First-principles data

1. H4HfV2 (I4_1/a): optB86b-vdW theoretical band gap Eg 0.00 eV
2. SrCl2, (010) film, about 13 Å thick, with Br for the outermost Cl: revPBE+D3(BJ) theoretical band gap Eg 4.80 eV
3. Cd3In3MgZn (P1): PBEsol theoretical band gap Eg 0.00 eV
4. HgMg2Se3 (Imm2): HSE06@PBE theoretical band gap Eg 2.09 eV